With hybrid DFT (HSE06), we obtain for near-interfacial nitrogen vacancy in the Si2N2O/Si(001) system (site in the amorphous Si2N2O film, 3.3 Å off interface 1, CN = 3 (Si)) (remark: one site in one model; this method missed its lab check) a (0/-1) charge transition level above the VBM of amorphous Si2N2O of 2.65 eV and an energy from the 0/-1 transition level up to the amorphous Si2N2O CBM of 2.36 eV.